Computed values

Compound, Space group, Case, Functional, Result, observed
yttrium nickel aluminum silicide Y3NiAl3Si2, P-62m, -, DFT (r2SCAN), shear modulus μ 70 GPa; Young's modulus E 170 GPa, -
yttrium hafnium germanide Y2Hf3Ge4, Pnma, -, DFT (r2SCAN), average vacancy-set energy 2.09 eV, -
MnAs (manganese arsenide), Fm-3m, -, DFT (r2SCAN), largest atom-resolved magnetic moment 3.99 Bohr magnetons; magnetization 1.30 T; magnitude of the spin polarisation P at the Fermi energy 65 %; ferromagnetic stabilization energy relative to the lowest competing magnetic order 42 meV per magnetic atom, "MnAs (NiAs type, P63/mmc): ordered moment 2.7 μB (powder, for Mn, 293 K, magnetic form factor extrapolated to zero scattering vector, neutron diffraction); MnAs (hexagonal, P63/mmc): saturation magnetisation 0.842 T"
calcium tantalum oxide Ca4Ta2O9, P-3c1, -, hybrid DFT (HSE06), calculated band-gap energy 6.28 eV, -
calcium nickel germanide CaNiGe3, Pm-3n, "(110) slab, NM calculation", DFT (r2SCAN), WF 3.52 eV, -
calcium cadmium oxide Ca11CdO12, P4/mmm, -, DFT (r2SCAN), magnetic moment 0.00 μB per atom, -
Nb2ZnAl7, Amm2, "(001) surface, slab: large", RPBE, RPBE adsorption energy of H -0.10 eV; RPBE adsorption energy of N -1.18 eV; ΔE_H* − ΔE_N* (RPBE) 1.08 eV, -
Zr3FeAl5, P-3m1, -, DFT (r2SCAN), E_f -0.54 eV atom⁻¹, -
Pb7PdCr8O32, P1, -, DFT (r2SCAN), calculated band-gap energy 1.72 eV, -
scandium titanium rhenium nitride Sc4Ti3ReN8, R-3m, -, DFT (r2SCAN), magnetic moment 0.00 μB per atom, -
TaNi2Ru, Cmcm, -, DFT-PBEsol, shear modulus μ 119 GPa; Young's modulus E 310 GPa, -
palladium arsenide Pd3As, I-4, (110) slab, DFT (r2SCAN), "r2SCAN E_ads(H2, molecular) -0.21 eV", -
hafnium tantalum carbide Hf2Ta2C3, C2/m, -, DFT (r2SCAN), magnetic moment 0.00 μB per atom, -
Hf2IrN2, I4/mmm, neutral N vacancy, DFT (r2SCAN), vacancy-induced change in total magnetic moment 0.00 Bohr magnetons, -
V2CrB6, P6/mmm, -, revTPSS, E_f -0.68 eV atom⁻¹, -
rubidium magnesium chloride Rb3Mg2Cl7, I4/mmm, -, hybrid DFT (HSE06), calculated lowest direct bandgap 6.48 eV, -
Cu2Au9Be intermetallic, Cmcm, (001) slab, PET-MAD, MLIP molecular adsorption energy of H2O (MLIP-relaxed structures) -0.27 eV, -
Zr8ON8, R3m, -, DFT (r2SCAN), mean specific surface energy of the Wulff polyhedron 0.66 J m-2; dominant facet family's share of the equilibrium crystal shape (ECS) area 77 %; degree of flatness of the equilibrium particle shape 6.29; crystal elongation from the Wulff construction 1; degree of sphericity of the equilibrium crystal habit 0.55; ΔE_f (5 nm particle) -1.906 eV atom⁻¹, -
La3GaN, Cmcm, -, DFT (r2SCAN), volume per atom 25.9 Å³/atom, -
Zr6Ni7Sn6 intermetallic, P3m1, "(10-18) slab, NM calculation", DFT (r2SCAN), surface energy γ 1.90 J m-2, -
calcium osmium oxide Ca18OsO19, R-3, -, DFT (r2SCAN), shear modulus μ 80 GPa; Young's modulus E 197 GPa, -
strontium bismuth oxide Sr4Bi6O19, I23, -, r²SCAN+rVV10, E_f -1.65 eV atom⁻¹, -
gadolinium chromium oxide Gd2CrO6, C2/c, -, hybrid DFT (HSE06), calculated band-gap energy 2.23 eV, -
KLiTlMgSbSe4, R3m, -, G0W0@r²SCAN (with r²SCAN's spin-orbit coupling added), "calculated direct bandgap E_g,dir (G0W0 with SOC) 1.23 eV; calculated offset of the smallest direct gap above the band gap in G0W0 with SOC 0.05 eV", -